First-principles data

| compound | symmetry | system | functional | remark | result |
|---|---|---|---|---|---|
| hexagonal ZrPtGa | P6_3/mmc | - | rev-vdW-DF2 | - | theoretical band gap 0.00 eV |
| rhombohedral ZrCuNi3Ga | R3m | - | DFT-PBEsol | - | bulk modulus 180 GPa |
| trigonal W4S5Se3 | P3m1 | P = 1.5 GPa | CHGNet 0.3.0+D3(BJ) (machine-learned potential) | without LO-TO splitting | highest zone-center phonon 436 cm-1 |
| rhombohedral Ca2Rh3Cd | R-3m | - | DFT-PBEsol | - | lowest optical phonon at the zone centre (negative if imaginary) 67.67 cm⁻¹ |
| hexagonal LaFBr2 | P6_3/mmc | uniaxially strained by +0.75% along [11-20] | r2SCAN+D3(BJ) | - | theoretical band gap 4.10 eV |
| Mn2CoGe | F-43m | - | hybrid DFT (HSE06) | doubtful: the run may have ended in a false, metastable or unconverged electronic or spin state; without LO-TO splitting | highest zone-center phonon 268 cm-1 |
| cubic Laves phase SrPd2 | Fd-3m | - | hybrid DFT (HSE06) | - | density of states within about 0.2 eV of the Fermi level 0.303 states/eV per atom |
| alpha-PbO2 | - | [001]–[100] shear strain: +1.2% | hybrid DFT (HSE06) | - | theoretical smallest direct gap 0.357 eV; energy relative to the unstrained cell 0.352 meV/atom; shear stress 0.699 GPa |
| In2GaAlAs4 | R3m | - | DFT (r2SCAN) | - | lowest optical phonon at the zone centre (negative if imaginary) 39.72 cm⁻¹ |
| orthorhombic KSe | Immm | - | DFT-PBEsol | doubtful | lattice constant b 6.334 Å |
| monoclinic Ba3In2As3P | C2 | P = 3 GPa | DFT (r2SCAN) | - | theoretical band gap 1.29 eV |
| cubic Cs2AgPBr6 | Fm-3m | - | DFT-PBEsol | - | shear modulus (Hill average) 12.83 GPa; Young's modulus (Hill average) 33.75 GPa; elastic constant C11 51.14 GPa; elastic constant C12 20.03 GPa; elastic constant C44 11.29 GPa |
| tetragonal Zr4N3 | I4/mmm | - | DFT-PBEsol | - | formation energy -1.69 eV/atom |
| AsSe4SF | P1 | - | HSE06+D3(BJ) | - | theoretical band gap 1.49 eV |
| monoclinic La2Ag2O5 | C2/m | (100) biaxial strain, ε∥ = -4.5%, ε⊥ = 0 | MS0 | - | density of states within about 0.2 eV of the Fermi level 0.243 states/eV per atom |
| monoclinic Hf2TiSe6 | C2/m | - | HSE06+D3(BJ) | doubtful: it includes the strain energy of another functional's geometry | formation energy -1.43 eV/atom |